DFT results

PtSe2O6F2 (P-3) by LDA (VWN) => computed band gap Eg 0.00 eV
orthorhombic Cl4 Cu2 Mg1 (Ama2, no. 40) by BEEF-vdW (remark: doubtful: this method may have relaxed the cell to another structure than the given one) => energy per atom referenced to the I-42m atomic arrangement 11.26 meV per atom
orthorhombic La1 O4 Y2 (Cmcm, no. 63), (001) biaxial strain, ε = +0.75% by DFT (r2SCAN) (remark: doubtful: the average over energy may be far from the value at the Fermi level itself, and can even change the other way) => density of electronic states g(E) within roughly 0.4 eV on either side of the Fermi level 0.233 states/eV per atom
Ag4HgGe2S7 (Cc) by hybrid DFT (HSE06) => computed band gap Eg 1.69 eV
tetragonal Sr₂FeMoO₆ (I4/mmm, no. 139) by DFT (r2SCAN) => a 5.590 Å, length of lattice vector c 7.890 Å, ρ_calc 5.699 g/cm^3, mean distance to the closest neighbouring atom 2.115 Å; vs measured: a = 5.57, c = 7.9 Å (double perovskite); Sr2FeMoO6 (double perovskite, P4/mmm): density 5714 kg/m³
orthorhombic ordered Ba₂.₅Sr₀.₅Ti₂O₇ (Amm2, no. 38), pressure: 3 GPa by DFT-PBEsol => average electron effective mass 0.60 mₑ
trigonal Cl6 Li1 Na2 Ti1 (P-3m1, no. 164) by DFT (r2SCAN) => directionally averaged hole effective mass (harmonic mean) 3.444 mₑ, maximum site-projected spin moment 0.857 Bohr magnetons
tetragonal Co1 Ge1 Pt1 Si1 (P4mm, no. 99), in the PtTiGeSi lattice by MACE-MPA-0 (machine-learned potential) => incompressibility 87 GPa
rhombohedral P (R-3m, no. 166), initial space group C2/m by HSE12s => density of electronic states g(E) within roughly 0.2 eV on either side of the Fermi level 0.100 states/eV per atom, ΔE relative to R-3m 0.00 meV per atom
rhombohedral In1 Y4 Zn3 (R-3m, no. 166), (11-20) in-plane biaxial strain of +2%, no out-of-plane cell relaxation by SevenNet-l3i5 (machine-learned potential) => energy relative to the unstrained structure 7.591 meV per atom, half-trace of the in-plane stress tensor (compression negative) 2.409 GPa
Na4GaCl5 (C2/m), +1% biaxial strain in the (001) plane by hybrid DFT (HSE06) => maximum distance from Cl to its first-shell neighbors 3.015 Å, out-of-plane strain ε⊥ for the (001) orientation -0.744 %
tetragonal Fe1 Nd2 Ni1 O6 (P4/mmm, no. 123) by DFT-PBEsol => magnetization M 0.98 μB/atom